According to rev-vdW-DF2//r²SCAN+rVV10, the reaction [C6H6N]* + Al(iBu)3 → iBu* + [C6H6N]Al(iBu)2* (Al(iBu)3 = triisobutylaluminium) at a full inhibitor layer of aniline (bound by aniline → C6H6N* + ½ H2; 1.9 per nm²) on bare (0001) face of ruthenium (slab cell with a surface area of 1.57 nm²) (remark: not checked against measurements) has a reaction energy from the separated reactants to the adsorbed products of -1.10 eV. According to transition-state theory on r²SCAN+rVV10, tetrakis(dimethylamido)hafnium adsorbed on a full inhibitor layer of octylphosphonic acid (bound by OctPO3H2 + OH* → PC8H18O3* + H2O; 4.1 per nm²), less one molecule per cell, on amorphous SiO2 with 4.1 OH per nm² (1.45 nm² cell, gas at 10 Pa) (remark: not checked against measurements; one patch of a glass that a learned potential made; the reference layer relaxed to a lower form; the slab has a lower form; with estimated vibrations) has a log10(equilibrium coverage) of the molecularly adsorbed species at 250 °C, as a fraction of sites and with reactions neglected of -7.9. According to r²SCAN+rVV10, MoO2Cl2 adsorbed on a full inhibitor layer of (dimethylamino)trimethylsilane (bound by SiMe3(NMe2) → SiC5H14N* + ½ H2; 1.9 per nm²) on uncovered cubic TaN(100) in a distorted form (slab cell with a surface area of 1.54 nm²) (remark: not checked against measurements; its electronic state is in doubt; the ideal slab's distortion is peculiar to this cell) has a molecular adsorption energy (negative if bound) of -5.90 eV. At the transition-state theory on optB88-vdW//r²SCAN+rVV10 level, the reaction Mo(CO)6 → Mo(CO)5* + CO* at a full inhibitor layer of CF3COOH (bound by CF3COOH → C2O2F3* + ½ H2; 5.6 per nm²) on bare TiN(100) (1.78 nm² cell, gas at 10 Pa) (remark: not checked against measurements; a surface atom is drawn up, over an unknown barrier; from a constrained structure, not a true saddle; the final products' energy is unknown; with estimated vibrations) shows a base-10 logarithm of the per-site net rate in s⁻¹ at 150 °C, assuming no competing reactions of -52.5, a base-10 logarithm of the per-site net rate in s⁻¹ at 250 °C, assuming no competing reactions of -42.8 and a base-10 logarithm of the per-site net rate in s⁻¹ at 350 °C, assuming no competing reactions of -36.2. According to rev-vdW-DF2//r²SCAN+rVV10, tetrakis(dimethylamido)hafnium adsorbed on a full inhibitor layer of dichlorodimethylsilane (bound by SiMe2Cl2 → SiC2H6* + 2 Cl*; 2.0 per nm²), less one molecule per cell, on bare (110) face of tungsten (slab cell with a surface area of 1.48 nm²) (remark: not checked against measurements) has a molecular adsorption energy (negative if bound) of -0.86 eV. According to transition-state theory on HSE06-D3(BJ)//r²SCAN+rVV10, the reaction O-[C3H9Si]* + MoO2Cl2 → O-MoOCl2(O[C3H9Si])* at a full inhibitor layer of (dimethylamino)trimethylsilane (bound by SiMe3(NMe2) + H* → SiC3H9* + C2H7N; 3.1 per nm²), less one molecule per cell, on surface-hydroxylated (-111)-oriented monoclinic HfO2 carrying 2.3 terminally bound and 2.3 bridged OH per nm² (1.31 nm² supercell, gas pressure 10 Pa) (remark: not checked against measurements; a higher saddle may lie on the way; the product can fall back, so it assumes a further step that takes 1 s; the reference layer relaxed to a lower form; with estimated vibrations) has a base-10 logarithm of the per-site net rate in s⁻¹ at 250 °C, assuming no competing reactions of -0.5, a base-10 logarithm of the per-site net rate in s⁻¹ at 400 °C, assuming no competing reactions of -0.4 and a base-10 logarithm of the per-site net rate in s⁻¹ at 550 °C, assuming no competing reactions of -1.3. At the transition-state theory on optB88-vdW//r²SCAN+rVV10 level, the reaction Ru(tmm)(CO)3 → Ru(tmm)(CO)2* + CO (Ru(tmm)(CO)3 = tricarbonyl(trimethylenemethane)ruthenium) at a full inhibitor layer of pinacolborane (bound by HBpin + H* → BC6H12O2* + H2; 1.7 per nm²) on a-Si3N4 slab terminated by NH2 (4.3 nm⁻²) and NH (4.3 nm⁻²) (1.16 nm² supercell, gas pressure 10 Pa) (remark: not checked against measurements; a spectator ligand has slipped on or left its metal; from a constrained structure, not a true saddle; its edge-sharing tetrahedra may be unusually reactive; one patch of a glass that a learned potential made; the constraint may raise the top; the slab has a lower form; with estimated vibrations) shows a base-10 logarithm of the per-site net rate in s⁻¹ at 150 °C, assuming no competing reactions of -28.0, a base-10 logarithm of the per-site net rate in s⁻¹ at 250 °C, assuming no competing reactions of -22.7 and a base-10 logarithm of the per-site net rate in s⁻¹ at 350 °C, assuming no competing reactions of -19.1. At the transition-state theory on HSE06-D3(BJ)//r²SCAN+rVV10 level, the reaction MoH2(C5H5)* + H2 → MoH3(C5H5)* + H* (with that H on an atom that held the fragment) on amorphous Al2O3 with 7.2 OH per nm², carrying the product of O-H* + MoCp2H2 → O-MoH2(C5H5)* + CpH (1.11 nm² supercell, gas pressure 10 Pa) (remark: not checked against measurements; one patch of a glass that a learned potential made; the product can fall back, so it assumes a further step that takes 1 s; the slab has a lower form) shows a base-10 logarithm of the per-site net rate in s⁻¹ at 150 °C, assuming no competing reactions of -16.8, a base-10 logarithm of the per-site net rate in s⁻¹ at 250 °C, assuming no competing reactions of -15.6, a base-10 logarithm of the per-site net rate in s⁻¹ at 350 °C, assuming no competing reactions of -14.8 and a base-10 logarithm of the per-site net rate in s⁻¹ at 450 °C, assuming no competing reactions of -14.2.